Simulation summary

compound & space group & case & method & remark & equilibrium activation energy of diffusion by Co vacancies, from its most stable site (Co-rich) [eV] & equilibrium activation energy of diffusion by Si vacancies, from its most stable site (Co-rich) [eV] & equilibrium activation energy of diffusion by Co vacancies, from its most stable site (Si-rich) [eV] & equilibrium activation energy of diffusion by Si vacancies, from its most stable site (Si-rich) [eV] \\
\hline
CoSi2 & Fm-3m & dissolved Ag, rich limits set by the pure elements or spontaneous vacancies, ignoring other compounds & PBEsol on r²SCAN geometries & the same calculation in r2SCAN missed its lab check; this route is in doubt & 5.57 & 2.28 & 2.78 & 4.70 \\